DFT results

ML WS2 contacted by Ag(110) by r2SCAN+rVV10 with HSE06 band edges (remark: this method failed a lab check: a barrier's change between two contacts, against spectra) → n-SBH 0.401 eV, p-SBH 1.66 eV
Zr5Si3 deposited on GaSb(001) by r2SCAN with HSE06 band edges (remark: this method failed a lab check: a barrier's change between two contacts on one III–V crystal; this method failed a lab check: a barrier's change between two nitrides or other such compounds on Si or Ge) → n-SBH 0.493 eV, p-SBH 0.0444 eV
LaMg3(110) [Fm-3m]/MgF2(110) [P42/mnm] Schottky contact by r2SCAN+rVV10 with HSE06 band edges (remark: this method failed a lab check: a barrier's change between two metals on one substrate) → n-SBH 2.06 eV, p-SBH 7.57 eV
ScNi2(100) [Fd-3m]/CaO(100) [Fm-3m] Schottky contact by r2SCAN+rVV10 with HSE06 band edges (remark: this method failed a lab check: a barrier's change between two metals on one substrate) → n-SBH 1.12 eV, p-SBH 4.20 eV
CaSi on GaP(001) by r2SCAN with HSE06 band edges (remark: this method failed a lab check: a barrier's change between two contacts on one III–V crystal; this method failed a lab check: a barrier's change between two nitrides or other such compounds on Si or Ge) → n-SBH 0.830 eV, p-SBH 1.40 eV
Au(111) [Fm-3m]/LaInO3(110) [Pnma] Schottky contact by r2SCAN+rVV10 with HSE06 band edges (remark: this method failed a lab check: a barrier's change between two metals on one substrate) → n-SBH 2.20 eV, p-SBH 2.15 eV
WSi2 deposited on CdTe(110) by r2SCAN with HSE06 band edges (remark: this method failed a lab check: a barrier's change between two contacts on one III–V crystal; this method failed a lab check: a barrier's change between two nitrides or other such compounds on Si or Ge) → n-SBH 0.314 eV, p-SBH 0.929 eV
PtAl(110) [P213]/BAs(110) [F-43m] Schottky contact by r2SCAN+rVV10 with HSE06 band edges (remark: this method failed a lab check: a barrier's change between two metals on one substrate) → n-SBH 1.66 eV, p-SBH 0.0981 eV